[LDA] AuInI4 (space group #12) (remark: doubtful: it includes the strain energy of another functional's geometry): energy of formation = -0.6 eV per atom
[PET-OMAD-S (machine-learned potential)] TaNbN (space group P3m1): energy of formation = -1.0 eV per atom
[MACE-MPA-0 (machine-learned potential)] Bi2ScAlO6 (space group P-6m2): energy of formation = -2.3 eV per atom
[PBEsol] K3As5O9 (space group #157): energy of formation = -1.5 eV per atom
[SCAN] Ge2ZrTiO6 (space group Amm2) (remark: doubtful: it includes the strain energy of another functional's geometry): energy of formation = -2.5 eV per atom
[MACE-MPA-0 (machine-learned potential)] Ag2ClI (space group R-3m): energy of formation = -0.4 eV per atom
[PBE] BaSrBi4O12 (space group P2/m): energy of formation = -1.4 eV per atom
[MACE-MPA-0 (machine-learned potential)] SnSeO5 (space group #62): energy of formation = -1.0 eV per atom
[PBE] TiIrO4 (space group #65): energy of formation = -1.8 eV per atom
[r2SCAN] ReSTe (space group P-6m2) (remark: doubtful: it includes the strain energy of another functional's geometry): energy of formation = 0.0 eV per atom
[revPBE] Sc2V (space group #187) (remark: doubtful: it includes the strain energy of another functional's geometry): energy of formation = 0.3 eV per atom
[revPBE] BaPS3 (space group #14) (remark: doubtful: it includes the strain energy of another functional's geometry): energy of formation = -1.1 eV per atom